Calculated properties

Task: estimate the r²SCAN+rVV10 result for SrTiO3 perovskite (I4cm film in (001) orientation, strained -1% along both in-plane directions, a ≤ b in the pseudocubic basis) (remark: not checked against measurements).
Answer: unit cell parameter a 3.858 Å, lattice parameter b 3.858 Å, cell length c 3.940 Å, cell volume per formula unit 58.66 Å3 and mean metal–anion–metal bridging angle between octahedra 172.3 degrees